* a-HfO$_{2}$ (6.7 OH/nm²), surface O atom (bonded to Hf, and to Hf of the adsorbate; level with the adsorbate-free surface's top heavy atom) beside the adsorbed product of the step O-HfCl3* + H2O → O-HfCl2(OH)* + HCl (earlier: HfCl4 binds at O-H and loses Cl as HCl), adsorbate coverage of 0.84 per nm²: HSE06 ΔSCF on r2SCAN+rVV10 geometries (remark: its lab check passed, but had no case like this; one small patch, and a learned potential made the glass; the product may have lower forms) O 1s core ionization energy (relative to the vacuum level of the surface with no adsorbate, calibrated using one experimental peak) 534.67 eV, XPS chemical shift of O 1s from the substrate component 0.32 eV
* thermal atomic layer deposition of ruthenium on Ru(0001) from sequential pulses of ruthenocene, HI and H$_{2}$, doses: 10 Pa for 2 s then 100 Pa for 10 s then 100 Pa for 10 s, with 5 s purges: a mean-field microkinetic model on r2SCAN+rVV10//rev-vdW-DF2 (worse than guessing on published processes) (remark: this model missed its lab check; the model has no sink for the precursor's carbon, so any that stays limits growth; no growth of Ru, with solid C favoured; that may be false, as this functional puts deposition too far uphill) net Ru GPC at 100 °C 0.00 atoms/nm², net Ru GPC at 200 °C 0.00 atoms/nm², net Ru GPC at 300 °C 0.00 atoms/nm²
* wurtzite GaN doped with Be on 18.8% of cation sites and charge-compensated by vacancies on 6.25% of the N sites, fully relaxed, single Ga$_{39}$Be$_{9}$N$_{45}$ SQS: r2SCAN+rVV10 theoretical density 5.455 g cm⁻³, effective polar phonon frequency perpendicular to the c axis 577 cm-1, effective polar phonon frequency along c 538 cm-1
* NbIr (Pmma), r2SCAN structure, axes b < c < a: GGA-PBEsol resistivity–mean free path product for transport along a, constant-λ approximation 10.8 ×10⁻¹⁶ Ω m², ρ₀λ product along b (constant mean free path approximation) 6.60 ×10⁻¹⁶ Ω m², (ρ₀λ)_c, constant mean free path 8.32 ×10⁻¹⁶ Ω m², ρλ product (constant mean free path, from the direction-averaged conductivity) 8.24 ×10⁻¹⁶ Ω m²
* TiCl$_{4}$ on bare t-W$_{2}$N(001) (β-Mo$_{2}$N structure type), intact molecule, surface coverage 0.68 nm^-2: rev-vdW-DF2 (remark: the same calculation in r2SCAN+rVV10 missed its lab check; the surface is metastable, as it has a lower form) adsorption energy, defined as E(adsorbate/surface) − E(surface) − E(free adsorbate) -4.80 eV
* the reaction Mo(CH2CHCHCH2)2* → Mo(CH2CHCHCH2)* + CH2CHCHCH2* on Mo(110): rev-vdW-DF2 (remark: the barrier may be too low, as DFT didn't follow the whole path; the barrier may be far too high, as the path may not begin at the reactant's lowest pose) transition-state Mo–C bond length for the bond being broken 3.00 Å, absolute value of the transition-state imaginary frequency, frozen slab 39 cm-1, net charge on the adsorbate at the saddle point (Bader partitioning) -1.87 e, ZPE(TS) − ZPE(reactant state) 0.00 eV
* α-quartz SiO$_{2}$ (P3$_{2}$21, No. 154), N interstitial defect (N$_{i}$), charge 0, spin 1/2, about C1 symmetry, nucleus: Si with 3 O at 1.60 Å and 1 N at 1.74 Å, 2.56 Å from the atom with the most spin: HSE06 (remark: the isotropic part lacks core polarization) eigenvalue of A(²⁹Si) closest to zero 19.3 MHz, intermediate-magnitude principal value of the ²⁹Si hyperfine tensor 20.8 MHz, largest-magnitude principal component of A(²⁹Si) 22.3 MHz
* amorphous Si$_{3}$N$_{4}$ with surface densities of 4.3 NH$_{2}$ and 4.3 NH per nm², inhibitor layer of dichlorodimethylsilane (bound by SiMe2Cl2 + H* → SiC2H6Cl* + HCl), supercell area of 1.16 nm²: rev-vdW-DF2//r2SCAN+rVV10 (remark: r2SCAN+rVV10 missed its lab check on layers' densities and losses; one patch of a glass that a learned potential made; the slab has a lower form) saturation coverage, until sites run out or further molecules gain over 0.5 eV less than the first 2.6 molecules per nm²
* non-crystalline InGaZnO$_{4}$ formed by cooling at 270 kelvin per picosecond, O atom (of a hydroxyl; neighbours Zn at 1.86 Å (which has 3 O), Zn at 1.96 Å (5 O); H at 0.983 Å; 0.98 Å from the defect) at interstitial H (charge +1; as a hydroxyl; nearest metals Zn at 2.3 Å, Zn at 2.4 Å, Ga at 2.5 Å, Ga at 2.8 Å and In at 3.2 Å): LAK with a full core hole on r2SCAN geometries (remark: such values missed their lab check; a learned potential made the glass) O K-edge XANES onset shift (same atom, with defect minus without) 1.57 eV, E$_{centroid}$(with defect) − E$_{centroid}$(without defect) for the same atom's O K-edge absorption 0.34 eV
* HfCl4 adsorbed on zinc-blende ZnS(110), with one H2S for each top Zn, a third of them split into SH and H, intact molecule, surface coverage 0.82 nm^-2: r2SCAN+rVV10 (remark: not checked against measurements; at best metastable, as a reacted form is lower in r2SCAN+rVV10) adsorption energy, defined as E(adsorbate/surface) − E(surface) − E(free adsorbate) -0.95 eV
* pristine monolayer hexagonal BN (h-BN), free-standing, with a single iridium atom on it: RPBE on r2SCAN+rVV10 geometries (remark: not checked against measurements; assumes that the spin changes freely) barrier to cross the sheet from its landing position 5.00 eV
* perovskite-type SrTiO$_{3}$ co-doped on the Ti sublattice with 1 In and 1 Ta per 4 formula units, most favorable arrangement found, cell and ions relaxed, space group P1, referred to pseudo-cubic axes a ≤ b ≤ c: LDA (remark: the same calculation in PBEsol on the r2SCAN+rVV10 structure missed its lab check) ion-clamped dielectric constant in the a direction 5.23, ε^∞_bb 5.26, c-axis electronic dielectric constant 5.22
* native cobalt oxide, modelled as wurtzite CoO(0001) with 5.7 bridging OH/nm², reaction RuCp2 → Ru(C5H5)* + C5H5* (RuCp2 = bis(cyclopentadienyl)ruthenium), supercell area of 1.40 nm²: r2SCAN+rVV10 (remark: this method missed its lab check on barriers; a lower path may exist; the saddle covers only part of the step) activation barrier relative to the adsorbed state 2.26 eV, saddle-point energy relative to the isolated reactants 1.49 eV
* 4H-SiC (P6$_{3}$mc, No. 186), N–F complex (N$_{C}$–F$_{i}$), 4H, q = 0, C site (4 × Si at 1.89 Å): r²SCAN (remark: such values missed their lab check; the frozen core may make Si's shifts 10 to 20% too large) Si 2p binding-energy shift from the defect-free crystal in the initial-state approximation (average of 2 atoms 1.6 Å from the defect center) 0.92 eV, Si 2p binding-energy shift from the defect-free crystal in the initial-state approximation (average of 2 atoms 2.6 Å from the defect center) 0.49 eV, initial-state shift in Si 2p core-electron binding energy (ΔCEBE) from its perfect-crystal value, for a single atom 2.7 Å from the defect center 0.09 eV, initial-state shift in Si 2p core-electron binding energy (ΔCEBE) from its perfect-crystal value, for a single atom 2.8 Å from the defect center 0.15 eV, Si 2p binding-energy shift from the defect-free crystal in the initial-state approximation (average of 2 atoms 3.6 Å from the defect center) 0.02 eV, Si 2p binding-energy shift from the defect-free crystal in the initial-state approximation (average of 2 atoms 4.1 Å from the defect center) -0.23 eV
* reaction 1/2 [RhCl(PF3)2]2(g) + 1/4 CH3OH(g) → Rh(s) + 2 PF3(g) + 1/4 CO(g) + HCl(g): optB88-vdW//rev-vdW-DF2 (remark: this method missed its lab check, putting depositions too far uphill) reaction energy (electronic) 1.50 eV, reaction free energy at 200 °C with each gas at 1 bar -0.59 eV, reaction free energy at 300 °C with each gas at 1 bar -0.97 eV, reaction free energy at 400 °C with each gas at 1 bar -1.34 eV
* a-SiN:H with 20 at.% H (Si$_{44}$N$_{62}$H$_{26}$ model), reaction Si-N + NH3 → Si-NH2 + H-N of one molecule with one Si-N bond, for one representative 1.71 Å Si–N bond, attacked Si coordinated by 4 N, leaving N by 3 Si, at 111° and 131° to the breaking bond: PBE0-D3(BJ) on r2SCAN+rVV10 geometries (remark: barely checked against measurements; the glass is a bond-switching model; probably about 0.2 eV too low, to judge by coupled cluster on molecules; the attacked bond doesn't fully break) TS energy (relative to the isolated molecule and bare glass) 3.18 eV, ΔE‡ relative to the molecule's lowest minimum beside the bond 2.29 eV
* diamond cubic Si, Al–Au complex (Al$_{Si}$–Au$_{Si}$), charge -1, spin 1/2, about Cs symmetry, nucleus: Au with 3 Si at 2.36 to 2.40 Å and 1 Al at 2.53 Å, part of the defect, 2.4 Å from the atom with the most spin: DD-PBE0 on HSE06 geometries (remark: transition-metal guests' couplings missed their lab check; the orbital term is left out, and may be large) A$_{iso}$(¹⁹⁷Au) -27.7 MHz, axial hyperfine constant b of the ¹⁹⁷Au nucleus (where A∥ = a + 2b) 17.3 MHz
* Al (Fm$\bar{3}$m, No. 225), (111) cleavage through a layer of substitutional Pd on Al sites, Γ_Pd = 3.63 nm⁻² (1 per 4 primitive 2D cells), cell charge q = 0, cleaved between atomic planes spaced by 2.30 Å: r²SCAN (remark: not checked against measurements) change in unrelaxed cleavage energy per Pd atom with respect to the pristine crystal 0.02 eV, maximum traction under rigid separation 14.0 GPa, relative change in maximum cleavage stress compared with the pristine crystal 3.1 %
* transformation of Sn(OH)$_{3}$(OIn(OH)$_{2}$(H$_{2}$O)) into In(OH)$_{3}$(H$_{2}$O) and SnF(OH)$_{3}$ by reaction with HF under aqueous conditions, purely implicit solvation in pure water, undissociated molecules at 1 M: LC-ωPBE-D3(BJ)/SMD//B3LYP-D4 (remark: checked against only a few measurements; the continuum hydrates HF too weakly) Gibbs free energy change for the reaction at 25 °C -26.1 kJ mol⁻¹
* pre-reaction complex of the gas-phase oxidative addition PtCl2(CO)2 + N2H4 → Pt(NH2)2Cl2(CO)2, multiplicity = 1: ωB97X-D3(BJ) scissile N–N bond distance 1.43 Å, N–N Mayer bond order (breaking bond) 1.04, Pt–N bond length (shorter bond formed by the reaction) 2.85 Å, Mayer bond order of the shorter Pt-N bond formed in the reaction 0.06, Pt···N separation for the longer bond made in the reaction 3.58 Å, MBO of the longer Pt–N bond formed by the reaction 0.00
* homogeneous gas-phase protolytic reaction between SiCl$_{4}$ and HCOOH producing SiCl$_{3}$OCHO and HCl: ωB97M-V//ωB97X-D3(BJ) Eckart transmission coefficient for the highest-energy transition state at 100 °C 1, Eckart transmission coefficient for the highest-energy transition state at 200 °C 1, Eckart transmission coefficient for the highest-energy transition state at 300 °C 1, Eckart transmission coefficient for the highest-energy transition state at 400 °C 1
* an O vacancy in amorphous In-Ga-Zn oxide (In:Ga:Zn = 5:1:6): HSE06 (relaxed in HSE06) (remark: a learned potential made the glass; not checked against measurements) spread (σ) between samples of the long-range migration energy barrier from the most stable site, charge +2 0.19 eV
* pristine W(110), ordered monolayer of the thiol C10H5F17S (R-SH → RS* + ½ H2, R = 1H,1H,2H,2H-perfluorodecyl), coverage 2.83 molecules nm⁻², 1 per surface cell: BEEF-vdW on rev-vdW-DF2 geometries (remark: not checked against measurements) grafting energy per molecule from the vapour onto the ungrafted surface (favourable when negative) -2.99 eV, WF of the uncoated surface 5.07 eV
* gas-phase dissociative electron attachment e⁻ + GaMe(NCO) → Ga(NCO) + CH3⁻: r2SCAN-D4//ωB97X-D3(BJ) (remark: not checked against measurements) 0 K thermochemical threshold energy 1.07 eV
* TiSi$_{2}$(111) (Strukturbericht C54, Si termination) with Ge on one top-plane Si site, axis convention a < b < c: BEEF-vdW on rescaled rev-vdW-DF2 geometries (remark: the same calculation in rev-vdW-DF2 missed its lab check on pure metals; the clean surface is partly reconstructed) E$_{sub}$ (Ge replacing Si, solid Ge and Si as references) -0.28 eV, energy of segregation from the corresponding site 4.4 Å deep to this site (negative if favorable) -0.68 eV
* SrIn (Fdd2), r2SCAN structure, axes c < a < b: LAK (remark: its Fermi surface is small, so slight doping could change this greatly) resistivity–mean free path product for transport along a, constant-λ approximation 108 ×10⁻¹⁶ Ω m², ρ₀λ product along b (constant mean free path approximation) 173 ×10⁻¹⁶ Ω m², (ρ₀λ)_c, constant mean free path 240 ×10⁻¹⁶ Ω m², ρλ product (constant mean free path, from the direction-averaged conductivity) 156 ×10⁻¹⁶ Ω m²
* Si–Si bond-breaking reaction of NH$_{4}$⁺/F⁻ with SiH$_{2}$(SiH$_{3}$)-SiH$_{3}$, a cluster model for silicon, in water, 3 more waters included explicitly, 1 mol dm⁻³ etchant with its components already associated, proceeds associatively: DLPNO-CCSD(T)/CBS//B3LYP-D4 plus ωB97M-V/SMD solvation (remark: this method missed its lab check) activation free energy at 25 °C (largest rise from the reactants or any earlier minimum) 123.6 kJ mol⁻¹, log10 of the per-bond transition state theory rate in s⁻¹ at 25 °C with 1 M preformed etchant complex -8.9
* gaseous B(OEt)2⁺, singlet, cation of: diethoxoboron: ωB97X-D3(BJ) zero-point energy E$_{ZP}$ 3.986 eV
* AlN (wurtzite), Ca content 8.33% and Si content 8.33% of cation sites, (0001) film, +3% biaxial strain, one Al$_{40}$Ca$_{4}$Si$_{4}$N$_{48}$ SQS, lowest-barrier unconstrained switching path found, 48 f.u.: r²SCAN (remark: not checked against measurements) switching barrier E$_{b}$ 66.9 meV per formula unit
* decomposition of P2* to 2 P* on Si-terminated NbSi$_{2}$(10$\bar{1}$2): RPBE//rev-vdW-DF2 (remark: the surface itself rearranges) intrinsic activation energy of the surface step, from the adsorbed reactant 0.70 eV
* R3m InGaZnO$_{4}$ with Hf substituted for 6.25% of the In atoms (7.7×10²⁰ cm⁻³), crystal with Ga and Zn in separate layers, periodic array of neutral dopants, at the undoped r2SCAN lattice, site symmetry 3m, no spin-orbit coupling: LAK on r2SCAN geometries (remark: not checked against measurements; another form is close in energy, and other methods may prefer it) Fermi level position above the conduction band edge of the undoped host in the rigid-band approximation (RBA) at the same electron count 0.971 eV, DOS(E$_{F}$) of the pristine host under equivalent rigid-band electron doping 1.5e+21 per eV per cm³
* amorphous In-Ga-Zn oxide (In:Ga:Zn = 2:1:2), 13 O atoms (those within 4 Å of the defect) at interstitial H (charge -1; as H on metal; nearest metals Zn at 1.8 Å, In at 1.8 Å, Zn at 3.0 Å, Ga at 3.0 Å and In at 3.0 Å): r²SCAN (remark: not checked against measurements; a learned potential made the glass; usually not the lowest form at this charge; includes a lasting rearrangement of the glass; without the cell's charged background, about 0.2 eV higher per unit of positive charge) average initial-state O 1s BE shift vs. the same atoms in the defect-free cell 0.00 eV